Simulation summary

rSCAN gives VAu4 [I4/mmm] (+3% biaxial strain in the (001) plane) a DOS within ~0.2 eV of EF of 0.633 states/eV per atom.
HISS predicts that Pt2Si [I4/mmm] (+1.8% shear strain between [110] and [001]) has a DOS within ~0.2 eV of EF of 0.194 states/eV per atom, a Fermi velocity averaged over the Fermi surface of 13.04 10⁵ m/s, an E_strain of 1.121 meV atom⁻¹ and a shear stress τ of 1.324 GPa.